HSE06 gives the yttrium cadmium sulfide Y2CdS4 (I-4m2, No. 119) a calculated least direct gap of 1.89 eV.
r2SCAN+U+rVV10 gives FeGeF7 (P2/m, No. 10) a calculated least direct gap of 3.68 eV.
HSE06 gives lithium molybdenum selenide (P-3, No. 147) a calculated least direct gap of 0.49 eV.
HSE06 gives MgVSiO4 (Pnma, No. 62) a calculated least direct gap of 3.68 eV.
HSE06 gives BeSiAsP (Cc, No. 9) a calculated least direct gap of 1.71 eV.
r2SCAN+rVV10 gives Ge4S7F2 (C2, No. 5) a calculated least direct gap of 3.24 eV.
r2SCAN+rVV10 predicts that InNbS4 (P2/c) (no spin) has a calculated least direct gap of 0.65 eV.
HSE06 predicts that the copper nickel fluoride CuNiF8 (C2/c, No. 15) has a calculated least direct gap of 1.71 eV.
r2SCAN predicts that GaRuO4 (P21212) has a calculated least direct gap of 0.37 eV.
r2SCAN predicts that orthorhombic perovskite YGaO3 has a calculated least direct gap of 4.81 eV.
r2SCAN+rVV10 predicts that the copper hafnium tin oxide CuHfSnO5 (Cmc2_1, No. 36) has a calculated least direct gap of 1.20 eV.
HSE06 gives Be3SiB2 (Ia-3) a calculated least direct gap of 0.49 eV.
r2SCAN gives SrVO3F (P2_1/c, No. 14) a calculated least direct gap of 3.79 eV.
r2SCAN+rVV10 predicts that the zinc indium phosphide Zn4InP5 (P-1, No. 2) has a calculated least direct gap of 0.23 eV.
HSE06 gives the strontium magnesium platinum oxide Sr3MgPtO6 (R-3c, No. 167) a calculated least direct gap of 4.50 eV.
r2SCAN gives Mg2Zn2SiN4 (P63cm) a calculated least direct gap of 1.54 eV.
HSE06 predicts that the cadmium manganese sulfide CdMn3S4 (P-43m, No. 215) has a calculated least direct gap of 3.18 eV.
r2SCAN gives CaVO3F (P2_1/m, No. 11) a calculated least direct gap of 3.32 eV.
HSE06 gives RbSrI3 (Cmcm) a calculated least direct gap of 4.84 eV.
HSE06 predicts that ZnGe(NH3)2(S4)S2 (I212121) has a calculated least direct gap of 3.89 eV, a density of 1.34 g/cm³ and an energy above competing phases of 17 meV/atom.
HSE06 predicts that Li3WO4(OH) (Cc, No. 9) has a calculated least direct gap of 4.40 eV and a calculated band gap with spin-orbit coupling of 4.28 eV.
HSE06 gives Cs4NaPbNS3 (P-1, No. 2) a calculated least direct gap of 1.35 eV and a density of 3.96 g/cm³.
HSE06 gives CaAl2O4 (P21/m) a calculated least direct gap of 6.91 eV.
HSE06 predicts that the silver gallium iodide Ag3GaI6 (C2, No. 5) has a calculated least direct gap of 2.53 eV.
r2SCAN+rVV10 gives Cu3SF (P-1) a calculated least direct gap of 0.85 eV.
r2SCAN+U+rVV10 predicts that Fe2OCl4 (P2_1/m, No. 11) has a calculated least direct gap of 1.56 eV.
HSE06 predicts that magnesium metaborate (C222, No. 21) has a calculated least direct gap of 7.97 eV.
HSE06 predicts that the nickel chromium vanadium oxide NiCrVO5 (C2/c, No. 15) has a calculated least direct gap of 2.95 eV.
HSE06 gives WBO4 (I41/amd) a calculated least direct gap of 2.49 eV and a calculated band gap with spin-orbit coupling of 1.90 eV.
r2SCANh predicts that SrCa2LaMnFeNb2O12 (Cc, No. 9) has a calculated least direct gap of 1.84 eV, a density of 5.30 g/cm³ and an energy above competing phases of 22 meV/atom.
HSEsol gives BaPdO2 (Pnma) a calculated least direct gap of 3.58 eV, a density of 6.28 g/cm³ and an energy above competing phases of -33 meV/atom.
r2SCAN+U gives NiGe2O5 (P-1, No. 2) a calculated least direct gap of 2.57 eV.